First-principles data

Compound	Symmetry	Case	Theory	r_min(Pb–F), charge state q = +1 [Å]	Pb off-site displacement, q = +1 [Å]	r_min(Pb–F), charge state q = 0 [Å]	Pb off-site displacement, q = 0 [Å]	r_min(Pb–F), charge state q = -1 [Å]	Pb off-site displacement, q = -1 [Å]
alpha-AlF3	R-3c	Pb_Al defect	r2SCAN	2.03	0.00	2.17	0.00	2.29	0.37